Computed values

| Compound | Case | Theory | Remark | Hf 4f7/2 relative binding energy (substrate line set to zero) [eV] | Hf 4f7/2 core-level shift excluding final-state screening, relative to the same line of the substrate [eV] | Final-state contribution to the Hf 4f7/2 core-level shift relative to the substrate peak [eV] |
|---|---|---|---|---|---|---|
| hydroxylated monoclinic HfO2(-111), with 2.3 terminal OH and 2.3 bridging OH per nm² | surface Hf atom (bonded to 6 O, and to O of the adsorbate; 1.6 Å below the adsorbate-free surface's top heavy atom) beside intact adsorbed SiMe3(OEt), coverage 0.76 per nm² | r²SCAN ΔSCF on r²SCAN+rVV10 geometries | its lab check passed, but had no case like this; less sure for a transition metal in a compound | 0.32 | 0.24 | 0.08 |